DFT results

1. La8As3PTe4 in R-3m: r2SCAN+rVV10 As 4p-band center vs. E$_{F}$ (occupied states) -2.59 eV, P 3p electron count per atom (filled states) 3.8, P 3p-band center vs. E$_{F}$ (occupied states) -2.67 eV, Te 5s electron count per atom (filled states) 1.6, Te 5s-band center vs. E$_{F}$ (occupied states) -11.88 eV, Te 5p electron count per atom (filled states) 4.4
2. As2EuPt2 in No. 129: r2SCAN As 4s-band center vs. E$_{F}$ (occupied states) -11.74 eV, As 4p electron count per atom (filled states) 3.4, As 4p-band center vs. E$_{F}$ (occupied states) -4.46 eV
3. ReTlCl$_{6}$ in R$\bar{3}$, no. 148: r2SCAN+rVV10 Cl 3p-band center vs. E$_{F}$ (occupied states) -2.94 eV
4. Al$_{2}$Y$_{2}$Ge$_{2}$C in I4/mmm, no. 139: r2SCAN Ge 4p-band center vs. E$_{F}$ (occupied states) -2.44 eV, C 2p electron count per atom (filled states) 3.7, C 2p-band center vs. E$_{F}$ (occupied states) -3.95 eV
5. Y6BiP2Se3 in C2/m: r2SCAN+rVV10 P 3p-band center vs. E$_{F}$ (occupied states) -3.44 eV, Se 4p electron count per atom (filled states) 4.7, Se 4p-band center vs. E$_{F}$ (occupied states) -4.74 eV
6. Nb$_{3}$FeSe$_{8}$S$_{2}$ in Pm, no. 6: r2SCAN+rVV10 S 3p-band center vs. E$_{F}$ (occupied states) -3.67 eV
7. Al$_{2}$BaSb$_{2}$ in R$\bar{3}$m, no. 166: r2SCAN+rVV10 Sb 5p-band center vs. E$_{F}$ (occupied states) -3.09 eV
8. La3Te2S in C2/m: r2SCAN+rVV10 Te 5p-band center vs. E$_{F}$ (occupied states) -3.82 eV, S 3p electron count per atom (filled states) 4.5, S 3p-band center vs. E$_{F}$ (occupied states) -4.76 eV
9. BiLa$_{4}$SbTe$_{2}$ in P2/m, no. 10: r2SCAN+rVV10 Bi 6p-band center vs. E$_{F}$ (occupied states) -2.33 eV, Sb 5s electron count per atom (filled states) 1.5, Sb 5s-band center vs. E$_{F}$ (occupied states) -9.31 eV, Sb 5p electron count per atom (filled states) 3.7, Sb 5p-band center vs. E$_{F}$ (occupied states) -2.46 eV, Te 5s electron count per atom (filled states) 1.6
10. YTe$_{2}$Se in Cmcm, no. 63: r2SCAN+rVV10 Se 4p-band center vs. E$_{F}$ (occupied states) -2.90 eV
11. Sc4InGaC2 in P-6m2: r2SCAN Ga 4s-band center vs. E$_{F}$ (occupied states) -5.34 eV, Ga 4p electron count per atom (filled states) 2.3, Ga 4p-band center vs. E$_{F}$ (occupied states) -1.45 eV, C 2p electron count per atom (filled states) 3.5, C 2p-band center vs. E$_{F}$ (occupied states) -1.88 eV
12. Ag$_{4}$Sb$_{3}$Te$_{8}$ in C2/m, no. 12: r2SCAN+rVV10 Te 5s-band center vs. E$_{F}$ (occupied states) -11.24 eV, Te 5p electron count per atom (filled states) 4.4, Te 5p-band center vs. E$_{F}$ (occupied states) -2.77 eV
13. AgGe$_{2}$Te$_{4}$ in P$\bar{4}$2m, no. 111: r2SCAN+rVV10 Te 5s-band center vs. E$_{F}$ (occupied states) -11.72 eV, Te 5p electron count per atom (filled states) 4.2, Te 5p-band center vs. E$_{F}$ (occupied states) -3.21 eV
14. SnIn$_{4}$AgSe$_{8}$ in R3m, no. 160: r2SCAN+rVV10 Sn 5s-band center vs. E$_{F}$ (occupied states) -7.18 eV, Sn 5p electron count per atom (filled states) 1.9, Se 4p electron count per atom (filled states) 4.5, Se 4p-band center vs. E$_{F}$ (occupied states) -3.49 eV
15. Ta$_{2}$InSe$_{4}$ in Imm2, no. 44: r2SCAN+rVV10 Se 4p-band center vs. E$_{F}$ (occupied states) -3.55 eV
16. InTaSe2 in P-6m2: r2SCAN Se 4p-band center vs. E$_{F}$ (occupied states) -3.77 eV
17. La$_{4}$AsSe$_{3}$ in I4/mmm, no. 139: r2SCAN+rVV10 As 4p-band center vs. E$_{F}$ (occupied states) -2.78 eV, Se 4p electron count per atom (filled states) 4.5, Se 4p-band center vs. E$_{F}$ (occupied states) -4.40 eV
18. La6GeP2Te3 in C2/m: r2SCAN+rVV10 Ge 4p-band center vs. E$_{F}$ (occupied states) -1.30 eV, P 3p electron count per atom (filled states) 3.8, P 3p-band center vs. E$_{F}$ (occupied states) -2.57 eV, Te 5s electron count per atom (filled states) 1.6, Te 5s-band center vs. E$_{F}$ (occupied states) -11.76 eV, Te 5p electron count per atom (filled states) 4.4
19. BiY$_{3}$Se$_{2}$ in P$\bar{3}$m1, no. 164: r2SCAN+rVV10 Se 4p-band center vs. E$_{F}$ (occupied states) -5.25 eV